compound & case & theory & remark & result \\
\hline
non-crystalline Si$_{3}$N$_{4}$ with surface concentrations [NH$_{2}$] = 4.3 nm⁻² and [NH] = 4.3 nm⁻² & etch step (*N)3Si(NH2) + HCl(g) → (*N)3SiCl + NH3(g) (HCl replacing NH2), at the Si that starts bonded to N at 1.73, N at 1.73, N at 1.79 and N at 1.79 Å, whose 1.73 Å bond breaks, 1.16 nm² cell & r²SCAN+rVV10 & one patch of a glass that a learned potential made; one site of one small amorphous model; the saddle covers only a later part of the step; the surface is metastable, as it has a lower form & change in the cell's outward dipole (at the transition state, from the surface before the step) -0.25 e Å; Hirshfeld charge of the reacting Si atom (at the transition state) 0.47 e; Hirshfeld charge of the reacting N atom (at the transition state) -0.25 e; Hirshfeld charge of the reacting Cl atom (at the transition state) -0.11 e; Hirshfeld charge of the reacting H atom (at the transition state) 0.09 e \\
hydrogen-terminated silicon (111) with one Si-H bond per top-layer atom & etch step (*Si)GeF3 + HCl(g) → *SiH + GeClF3(g) (HCl breaking the last Ge-Si back bond), 1.15 nm² cell & r²SCAN+rVV10 & - & change in the cell's outward dipole (at the transition state, from the surface before the step) -0.04 e Å; Hirshfeld charge of the reacting Si atom (at the transition state) 0.04 e; Hirshfeld charge of the reacting Ge atom (at the transition state) 0.54 e; Hirshfeld charge of the reacting Cl atom (at the transition state) -0.10 e; Hirshfeld charge of the reacting H atom (at the transition state) 0.00 e; change in the cell's outward dipole (after the step, with any gaseous product gone, from the surface before the step) 0.58 e Å \\
chlorine-terminated germanium (111) with one Ge-Cl bond per top-layer atom & etch step (*Ge)3GeCl + NH3(g) → (*Ge)3Ge(NH2) + HCl(g) (NH3 replacing Cl), 1.25 nm² cell & r²SCAN+rVV10 & other bonds change too & change in the cell's outward dipole (after the step, with any gaseous product gone, from the surface before the step) 0.15 e Å \\
H-covered Si$_{0.5}$Ge$_{0.5}$(100) surface (2×1, 1 H on each dimer atom) & etch step (*Ge)(*Si)SiH2 + H(g) → (*Ge)SiH3 + *Si• (H• breaking the Si-Si back bond; once the site has reacted with 1 H2), at a site with one Si that starts bonded to H at 1.49, H at 1.49, Si at 2.35 and Ge at 2.39 Å, whose 2.35 Å bond breaks, 1.22 nm² cell & r²SCAN+rVV10 & one random arrangement of the alloy & change in the cell's outward dipole (with the products adsorbed, from the surface before the step) -0.02 e Å \\
amorphous SiO2 with 4.1 Si-CH3 per nm² & etch step (*O)3Si(CH3) + HCl(g) → (*O)2SiCl(CH3) + *OH (HCl breaking the Si-O back bond), at the Si that starts bonded to O at 1.62, O at 1.64, O at 1.67 and C at 1.85 Å, whose 1.62 Å bond breaks, 1.45 nm² cell & r²SCAN+rVV10 & may include the release of crowding strain; one patch of a glass that a learned potential made; one site of one small amorphous model & change in the cell's outward dipole (with the products adsorbed, from the surface before the step) -0.11 e Å \\
clean InP(110) & reaction Sb (adatom) + P (top layer) → Sb (top layer) + P (adatom) (incorporation of an adatom), 1.47 nm² cell & r²SCAN+rVV10 & includes a rearrangement of the surface & change in the cell's outward dipole (with Sb in the top layer, and the P atom that it displaced as an adatom nearby, from the slab with Sb as an adatom) -0.08 e Å \\
pristine (11$\bar{2}$0) facet of GaN & reaction N2H4(g) → N2H3* + H* (dissociative adsorption; N2H3 goes to the Ga atom and H to the N atom) at two bonded surface atoms (bare Ga and bare N), 1.14 nm² cell & r²SCAN+rVV10 & - & change in the cell's outward dipole (at the transition state, from the surface before the step) 0.07 e Å; change in the cell's outward dipole (with the products adsorbed, from the surface before the step) 0.28 e Å \\
unpassivated AlN(10$\bar{1}$0) surface & etch step *NH + HBr(g) → Br (on 1 Al) + *NH-H (HBr splitting its H-Br bond; once the site has reacted with 1 HBr), 0.93 nm² cell & r²SCAN+rVV10 & - & change in the cell's outward dipole (with the products adsorbed, from the surface before the step) -0.18 e Å \\